Calculated properties

At the r²SCAN level, CaZn₆ (Pnma, #62) shows a states at the Fermi level per eV per atom of its element (Ca 3d) of 0.38 and a states at the Fermi level per eV per atom of its element (Zn 3d) of 0.006.
At the r²SCAN+rVV10 level, BaSc2Bi2 (I4/mmm) shows a states at the Fermi level per eV per atom of its element (Ba 5d) of 0.35, a states at the Fermi level per eV per atom of its element (Sc 3d) of 0.87, a states at the Fermi level per eV per atom of its element (Bi 6s) of 0.009 and a states at the Fermi level per eV per atom of its element (Bi 6p) of 0.093.
According to r²SCAN+U, Li4V2(HPO4)3(PO4) (P1) has a states at the Fermi level per eV per atom of its element (V 3d) of 3.81, a states at the Fermi level per eV per atom of its element (H 1s) of 0.002, a states at the Fermi level per eV per atom of its element (P 3p) of 0.026 and a states at the Fermi level per eV per atom of its element (O 2p) of 0.061.
According to r²SCAN, ScZrCo₂ (Fm3̄m, #225) has a states at the Fermi level per eV per atom of its element (Sc 3d) of 0.24, a states at the Fermi level per eV per atom of its element (Zr 4d) of 0.57 and a states at the Fermi level per eV per atom of its element (Co 3d) of 0.17.
According to r²SCAN, Pt₅ZnAs (P4/mmm, #123) has a states at the Fermi level per eV per atom of its element (Pt 5d) of 0.50, a states at the Fermi level per eV per atom of its element (Zn 3d) of 0.009, a states at the Fermi level per eV per atom of its element (As 4s) of 0.018 and a states at the Fermi level per eV per atom of its element (As 4p) of 0.22.
At the r²SCAN level, SrAg2Zn (Pnma) shows a states at the Fermi level per eV per atom of its element (Sr 4d) of 0.68, a states at the Fermi level per eV per atom of its element (Ag 4d) of 0.033 and a states at the Fermi level per eV per atom of its element (Zn 3d) of 0.006.
At the r²SCAN level, Pd₇Ga₂Sn (I4/mmm, #139) shows a states at the Fermi level per eV per atom of its element (Pd 4d) of 0.15, a states at the Fermi level per eV per atom of its element (Ga 4s) of 0.073, a states at the Fermi level per eV per atom of its element (Ga 4p) of 0.24, a states at the Fermi level per eV per atom of its element (Sn 5s) of 0.060 and a states at the Fermi level per eV per atom of its element (Sn 5p) of 0.35.
At the r²SCAN level, Pt₂NiGe (I4/mcm, #140) shows a states at the Fermi level per eV per atom of its element (Pt 5d) of 0.18, a states at the Fermi level per eV per atom of its element (Ni 3d) of 0.38, a states at the Fermi level per eV per atom of its element (Ge 4s) of 0.005 and a states at the Fermi level per eV per atom of its element (Ge 4p) of 0.050.